First-principles data

compound & symmetry & method & result \\
\hline
LaMn3Sc4O12 & Im-3 & r²SCAN+U shifted to the HSE06 gap & direct optical absorption onset E_onset at 10 μm⁻¹ 4.33 eV; 589 nm absorption coefficient due to k-conserving transitions 0.00 per μm; ideal solar conversion efficiency of a 0.5 micron thick PV cell without phonon-assisted absorption 0.0 % \\
Er2MgS4 & Fd-3m, no. 227 & r²SCAN shifted to the HSE06 gap & direct optical absorption onset E_onset at 10 μm⁻¹ 3.94 eV; 589 nm absorption coefficient due to k-conserving transitions 0.00 per μm; ideal solar conversion efficiency of a 0.5 micron thick PV cell without phonon-assisted absorption 1.2 % \\
elpasolite Cs2NaBiF6 & - & r²SCAN shifted to the HSE06 gap & direct optical absorption onset E_onset at 10 μm⁻¹ 6.69 eV; 589 nm absorption coefficient due to k-conserving transitions 0.00 per μm; ideal solar conversion efficiency of a 0.5 micron thick PV cell without phonon-assisted absorption 0.0 % \\
Gd3Fe5O12 & Ia-3d, no. 230 & r²SCAN+U shifted to the HSE06 gap & direct optical absorption onset E_onset at 10 μm⁻¹ 4.15 eV; 589 nm absorption coefficient due to k-conserving transitions 0.00 per μm; ideal solar conversion efficiency of a 0.5 micron thick PV cell without phonon-assisted absorption 0.3 % \\
PbY2O4 & Fd-3m, no. 227 & r²SCAN shifted to the HSE06 gap & direct optical absorption onset E_onset at 10 μm⁻¹ 4.13 eV; 589 nm absorption coefficient due to k-conserving transitions 0.00 per μm; ideal solar conversion efficiency of a 0.5 micron thick PV cell without phonon-assisted absorption 0.0 % \\
CuCoPu2O8 & Cmmm, no. 65 & r²SCAN+U shifted to the HSE06 gap & direct optical absorption onset E_onset at 10 μm⁻¹ 1.91 eV; ideal solar conversion efficiency of a 0.5 micron thick PV cell without phonon-assisted absorption 23.2 % \\